| Compound | Space group | Method | Hyperbolic bandwidth [eV] | ⟨ε2^inter⟩ (800–2500 nm) |
|---|---|---|---|---|
| Sc2Mg2InGa | P-6m2 | r2SCAN meta-GGA | 0.00 | 32 |
| Al1 P2 Ti6 | P-62m | r2SCAN meta-GGA | 0.00 | 40 |
| Cu3Sn4 | R-3m | r2SCAN meta-GGA | 0.00 | 58 |
| Ni9Al2Sn | P4/mmm | r2SCAN meta-GGA | 0.00 | 56 |
| Ag2 Ca3 In1 | Cmmm | r2SCAN meta-GGA | 0.00 | 39 |
| Ag2 Sc2 Y1 | Cmcm | r2SCAN meta-GGA | 0.00 | 31 |
| YNi4Zn | Cmmm | r2SCAN meta-GGA | 0.00 | 44 |
| HgIBr3 | C2/m | r2SCAN+rVV10 | 1.43 | 0.36 |
| Ca2 Zn1 | I4/mmm | r2SCAN meta-GGA | 0.00 | 23 |
| Ag2 La1 Sr1 | P4/mmm | r2SCAN meta-GGA | 0.00 | 26 |
| VRuRh4 | Cmmm | r2SCAN meta-GGA | 0.00 | 97 |
| Ag2 Ga3 Zn3 | C2/m | r2SCAN meta-GGA | 0.00 | 55 |
| Au4 Ba2 Ga3 In1 | P-4m2 | r2SCAN meta-GGA | 0.00 | 33 |
| La8 Sn1 Zn2 | C2/m | r2SCAN meta-GGA | 0.00 | 54 |
| Bi6 Ca2 Sn1 | C2/m | r2SCAN+rVV10 | 0.00 | 54 |
| Au2 C3 N3 Sc8 | P-3m1 | r2SCAN meta-GGA | 0.00 | 28 |
| Mg4Ir2InSn | P-6m2 | r2SCAN meta-GGA | 0.00 | 21 |
| Ca2Cu3ZnAl4 | P-4m2 | r2SCAN meta-GGA | 0.00 | 29 |
| Ca3NbPd12 | P4/mmm | r2SCAN meta-GGA | 0.00 | 33 |
| Al2 Cu8 Ga1 | C2/m | r2SCAN meta-GGA | 0.00 | 25 |
| Au3 Ge4 La2 Pd1 | P-4m2 | r2SCAN meta-GGA | 0.00 | 30 |
| Al1 C1 Cr2 | R-3m | r2SCAN meta-GGA | 0.00 | 38 |
| Ag3 Al2 Zn2 | P-1 | r2SCAN meta-GGA | 0.00 | 51 |
| Mg4Rh2Ag | R-3m | r2SCAN meta-GGA | 0.00 | 40 |